Computed values

formula, space group, theory, calculated difference between the minimum direct gap and the fundamental gap with the TASK functional [eV]
ScAlCO, "R-3m, no. 166", TASK, 0.78
YSc3O6, P21/m, TASK, 0.00
orthorhombic lithium magnesium nitride, -, TASK, 0.00
Rb3SnBr6, "R-3, no. 148", TASK, 0.12
Ge3Sb4O12, "I-43d, no. 220", TASK, 0.03
CdBeSi2N4, "I-4, no. 82", TASK, 0.50
Ca3Ga2N4, "C2/c, no. 15", TASK, 0.00
Hg3SeS2, "C2, no. 5", TASK, 0.00
NaCa2Si3O8(OH), P-1, TASK, 0.02
Zn3MoN4, Pmn21, TASK, 0.31
In3AlP4, I-42m, TASK, 0.00
SrMg3SiN4, "I4_1/a, no. 88", TASK, 0.30